Calculated properties

| Crystal | Space group | Case | Method | Remark | Result |
|---|---|---|---|---|---|
| NiCr2O7 | P2_1 | temperature: 300 | Boltzmann equation in r2SCAN+U | without scattering by spins | mean lattice thermal conductivity in r2SCAN+U at 300 K 1.70 W/(m K); lattice thermal conductivity in its worst direction at 300 K by the Boltzmann equation in r2SCAN+U 1.38 W/(m K); ratio of the best direction's lattice thermal conductivity to the worst's at 300 K by the Boltzmann equation in r2SCAN+U 1.61 |
| Sc2TaPt9 | P4/mmm | - | Ziman's formula (on r2SCAN's electron-phonon coupling, with PBEsol's spin-orbit correction) | - | rise of the phonon-limited resistivity with temperature at 300 K in r2SCAN, with any correction for spin-orbit coupling 0.352 % per K |